First-principles data

HSE06 predicts that ordered HgTe0.5S0.5 (Pna21, orthorhombic) has a calculated direct gap E_g^dir of 0.21 eV and a calculated band gap including spin-orbit coupling of 0.06 eV.
DD-RSH-CAM with spin-orbit coupling predicts that BiS3Sb (Pnma, orthorhombic) has a calculated DD-RSH-CAM minimum direct gap minus fundamental gap of 0.00 eV.
r2SCAN+rVV10 gives RbWOBr4 (C2) a calculated E_g of 0.9 eV.
r2SCAN predicts that the Ag9Cu(001) surface (P4/mmm, tetragonal) has an E_ads of H2O (r2SCAN) of -0.26 eV, an E_ads of NH3 (r2SCAN) of -0.39 eV and a r2SCAN adsorption energy difference (H2O minus NH3) of 0.128 eV.
r2SCAN gives the N5Sc4Ti(110) surface (I4/mmm, tetragonal) a r2SCAN E_ads(H2, molecular) of -0.08 eV.
r2SCAN+rVV10 gives ZrIn3 (I4/mmm) a ρ_calc of 8.20 g/cm3, an energy relative to the most stable decomposition products of -22 meV per atom, a cohesive energy per atom of 3.84 eV per atom and a DOS at E_F of 0.32 per eV per atom.
r2SCAN gives Y2ZnO4 (C2/m) a total magnetic moment per atom of 0.0 μB/atom.
r2SCAN predicts that Si6TiV2 (C222, orthorhombic) has a bulk modulus B_0 of 175 GPa.